First-principles data

Q: What does optB88-vdW//rev-vdW-DF2 give for the reaction Co(tmeda)Cl2(g) + 6 SiHCl3(g) → CoSi(s) + tmeda(g) + 5 SiCl4(g) + 3 H2(g) (tmeda: tetramethylethylenediamine) (remark: this method missed its lab check, putting depositions too far uphill)?
A: The ΔE$_{elec}$ of reaction is -1.57 eV, the free energy change of the reaction at 200 °C, 1 bar of each gas is -2.36 eV, the free energy change of the reaction at 300 °C, 1 bar of each gas is -2.48 eV and the free energy change of the reaction at 400 °C, 1 bar of each gas is -2.60 eV.

Q: What does PBE0-D3(BJ)//ωB97X-D3(BJ) give for the gas-phase dissociative electron attachment e⁻ + Mo(NtBu)2Me → Mo(NtBu)Me + NtBu⁻ (remark: not checked against measurements; the double hybrid and the other functionals disagree)?
A: The thermochemical onset at 0 K is 4.41 eV.

Q: What does r²SCAN give for Si$_{3}$Ge (space group P-4m2) in which Sn replaces 2.08% of the Ge atoms (2.5×10²⁰ cm⁻³) (atomically ordered alloy, neutral dopants on a regular lattice, r2SCAN cell of the dopant-free crystal, SOC off) (remark: not checked against measurements)?
A: The conduction band velocity normalized to the undoped band's at the level one electron per dopant would reach (corrected for the dopant array's band folding) is 1, the spectral weight of the unfolded conduction band at the level corresponding to one electron per dopant is 100 %, the projection of the conduction band onto Sn atoms at the Fermi energy for one electron per dopant atom is 1.0 % and the percentage contribution of the replaced atom to the undoped conduction band, at the level it would fill to if each dopant gave one electron is 0.9 %.

Task: estimate the binary-encounter-Bethe (BEB) theory on Hartree-Fock orbitals with an ωB97M-V threshold result for gaseous CFBrI (name: bromofluoroiodomethyl radical) (remark: not checked against measurements).
Answer: electron-impact ionization rate constant (Maxwellian EEDF, T$_{e}$ = 2 eV) 4.2e-16 m³/s, electron-impact ionization rate constant (Maxwellian EEDF, T$_{e}$ = 3 eV) 3.1e-15 m³/s, electron-impact ionization rate constant (Maxwellian EEDF, T$_{e}$ = 5 eV) 1.8e-14 m³/s and electron-impact ionization rate constant (Maxwellian EEDF, T$_{e}$ = 10 eV) 8.5e-14 m³/s

Q: What does r2SCAN+rVV10 give for single Cr atom on freestanding monolayer 1H-MoS$_{2}$ with an O_S substitutional defect in the upper face (at the global energy minimum)?
A: The height above the mid-plane of the sheet is 2.32 angstrom, the Cr Bader charge is 1.09 e, the Hirshfeld spin population of Cr, N↑ − N↓ is 3.80 μB, the total spin magnetic moment is 4 μB, the minimum Cr–O distance is 1.83 angstrom and the minimum Cr–S distance is 2.45 angstrom.

Q: What does HISS give for a Si dangling bond (backed by one Ge, one O and one Si) with added CH3 near the interface of HfO2/SiO2 on Si0.75Ge0.25(001) strained to Si (interface 1 (upper (001) face of Si$_{0.75}$Ge$_{0.25}$ under SiO$_{2}$), 0.6 Å into Si$_{0.75}$Ge$_{0.25}$) (remark: one site in one model; the site was built around H, so may be tight; a lower structure may be missing; not checked against measurements)?
A: The passivation reaction energy (negative if exothermic) exchanging atoms with graphite and H2 molecules (Fermi level at mid-gap of Si0.75Ge0.25) is -1.77 eV and the passivation reaction energy (negative if exothermic) from CH4, releasing 1/2 H2 (Fermi level at mid-gap of Si0.75Ge0.25) is -0.31 eV.

Task: estimate the ωB97M-V/SMD//B3LYP-D4 result for the reaction HF + Si(NH$_{2}$)(NHSiH$_{3}$)$_{3}$ → SiH$_{3}$(NH$_{2}$) + SiF(NH$_{2}$)(NHSiH$_{3}$)$_{2}$ in aqueous solution (1 mol dm⁻³ in pure water, undissociated forms, no explicit solvent) (remark: checked against only a few measurements; the continuum hydrates HF too weakly).
Answer: reaction Gibbs energy Δ$_{r}$G at 25 °C -82.4 kJ/mol and reaction energy (electronic, no ZPE or thermal corrections) -71.7 kJ/mol

Q: What does transition-state theory on rev-vdW-DF2//r2SCAN+rVV10 give for the ligand transfer F* + TiCl4 → Cl* + TiFCl3, which hands Cl to a top Hf atom (originally bonded to 5 F and 1 O) on amorphous HfO2 with 6.7 F per nm² (1.19 nm² cell) (remark: r2SCAN+rVV10 missed its lab check on barriers; a higher saddle may lie on the way; a lower path may exist; a more strongly bound state lies off this path; much of the barrier may be the way back from a partly reacted state; one patch of a glass that a learned potential made; the barrier may be largely the molecule's release from another site; the products lie above the transition state; the surface is metastable, as it has a lower form; this method's largest rise lies between other states)?
A: The log10 of the rate coefficient in s⁻¹ for crossing the activation barrier from the adsorbed state, 150 °C is 5.2, the log10 of the rate coefficient in s⁻¹ for crossing the activation barrier from the adsorbed state, 250 °C is 6.8 and the log10 of the rate coefficient in s⁻¹ for crossing the activation barrier from the adsorbed state, 350 °C is 7.9.

Task: estimate the r²SCAN result for an O atom (bonded to 2 Ga and 2 Zn; 2.49 Å from the defect) at an O vacancy holding one H (charge -1; as H on metal; the missing O was bonded to 2 Ga and 1 Zn; nearest metals Ga at 1.6 Å, Zn at 1.7 Å, Ga at 2.1 Å, Ga at 3.1 Å and Zn at 3.5 Å) in amorphous InGaZnO$_{4}$ cooled from the melt at 3 K/ps (remark: not checked against measurements; a learned potential made the glass; it may ionize in a larger cell; metals trap two of the electrons, and in HSE06 such forms are almost never as stable as charge +1; without the cell's charged background, about 0.2 eV higher per unit of positive charge; with the core hole its sign may differ).
Answer: ΔE$_{B}$(O 1s, initial state) with respect to the pristine-film O average 0.08 eV and initial-state ΔBE(O 1s) vs. the same atom without the defect -0.30 eV

Task: estimate the rev-vdW-DF2 result for NH$_{2}$/t-WSi$_{2}$(112), Si-terminated surface (surface cell area 1.24 nm²) (remark: the surface itself rearranges).
Answer: work function at a coverage of 13.7 per nm² 2.30 eV, average Bader charge per adsorbate at a coverage of 13.7 nm⁻² -0.77 e, work function at a coverage of 16.1 per nm² 2.32 eV and average Bader charge per adsorbate at a coverage of 16.1 nm⁻² -0.76 e

Q: What does LAK on r2SCAN geometries give for a Ga atom (bonded to 5 O at 1.81 to 2.11 Å) in a-InGaO (In:Ga = 1:1) (sample 4, generated by quenching, no defect introduced) (remark: such values missed their lab check; a learned potential made the glass)?
A: The ⁷¹Ga quadrupolar coupling constant C_Q is -19.1 MHz.

Task: estimate the RPBE//r2SCAN+rVV10 result for the etch step (*O)2SiF2 + CF4(g) → (*O)SiF3 + *OCF3 (CF4 breaking the Si-O back bond) on α-quartz SiO$_{2}$(0001) surface with 9.7 geminal OH groups per nm² (1.44 nm² surface cell) (remark: not checked against measurements).
Answer: energy of adsorption before reaction (negative = favourable) 0.16 eV, reaction energy ΔE$_{r}$ (product relative to isolated reactants) 3.38 eV and reaction energy from separated reactants to product at the most favorable site found 2.61 eV

Task: estimate the r2SCAN-D4//ωB97X-D3(BJ) result for the gas-phase dissociative ionization e⁻ + WCp2H2 → WCpH2⁺ + Cp + 2 e⁻ (remark: not checked against measurements).
Answer: thermochemical onset at 0 K 12.03 eV

Q: What does RPBE//r2SCAN+rVV10 give for the reaction OH(surface) + 1/2 Cl2(g) → Cl(surface) + 1/2 O2(g) + 1/2 H2(g) on surface-hydroxylated hexagonal La$_{2}$O$_{3}$(0001) with a rearranged, OH-bearing structure, after replacement of 2.5 × 10¹⁴ OH/cm² with Cl (1.20 nm² surface cell) (remark: not checked against measurements)?
A: The mean energy change of the reaction on going from zero to this coverage is 0.59 eV.

Q: What does r2SCAN-D4//PBE0-D3(BJ) give for the gas-phase reaction SbH2(SiMe3) → SbH + SiHMe3 (remark: not checked against measurements)?
A: The reaction enthalpy at 298 K is 120.4 kJ/mol.

Task: estimate the rev-vdW-DF2 result for the reaction Mo(PhEt)2* → Mo(cyclo[C(CHCH3)CHCHCHCHCH])(PhEt)* + H* on Mo(110) precovered with 4.6 CN per nm² (1.75 nm² cell, PhEt: ethylbenzene) (remark: this method puts whole depositions too far uphill).
Answer: Δ$_{r}$E for separately adsorbed species -0.52 eV